DFT results

crystal; symmetry; functional; result
C6H6N2O2S; P-1; r2SCAN+D3(BJ); "lattice parameter a 4.872 Å; lattice parameter b 5.635 Å; length of lattice vector c 12.73 Å; crystal density 1.633 g/cm3; average nearest-neighbour interatomic distance 1.164 Å"
Mo2Cu2O7; P-1; DFT-PBEsol; "hole effective mass mh* harmonically averaged over directions 1.913 m_0; polycrystalline shear modulus in the Voigt-Reuss-Hill approximation 18.66 GPa; isotropic Young's modulus in the Voigt–Reuss–Hill (VRH) scheme 50.79 GPa; ν_VRH 0.361; polycrystalline longitudinal sound velocity 3.997 km s⁻¹"